Ni substitution for Al at the coincidence-lattice interface between RuAl(110) and O-terminated α-quartz SiO2(0001), area per solute 1.26 nm², supercell with 10:6 surface cells, rotation angle 0°, in-plane strains in SiO2 of 1.1% and -1%; r2SCAN (remark: not checked against measurements; an idealized interface, with no sites tried inside the SiO2; the partner has distorted; the host has moments that may be an artifact; the interface was relaxed in a higher electronic state); segregation energy at the most stable site, relative to a substitutional site in bulk RuAl (negative = favorable segregation) -0.37 eV
substitutional W on the Ru sublattice at the Σ9 (221)/[1-10] STGB in CsCl-type RuAl, substitutional at the most compressed Ru site, one solute per 0.80 nm²; r2SCAN (remark: not checked against measurements); solute segregation energy, referenced to a substitutional site in bulk RuAl (negative values favour segregation) 0.03 eV